Within a mean-field microkinetic model on rev-vdW-DF2 (worse than guessing on published processes), thermal ALD of TiN on N/Ti-terminated TiN(100) from TiI4, then H2, then NH3 (doses: 10 Pa for 2 s then 100 Pa for 10 s then 100 Pa for 10 s, with 5 s purges) (remark: this model missed its lab check; the model lacks some of a nitride's states, so a lack of growth may be false; whether it grows is reversed if a metal atom can join or leave the film with one halogen; no growth of TiN; that may be false, as this functional puts deposition too far uphill) is found to have a net N GPC at 100 °C of 0.00 atoms/nm², a net Ti GPC at 100 °C of 0.00 atoms/nm², a net N GPC at 200 °C of 0.00 atoms/nm², a net Ti GPC at 200 °C of 0.00 atoms/nm², a net N GPC at 300 °C of 0.00 atoms/nm² and a net Ti GPC at 300 °C of 0.00 atoms/nm².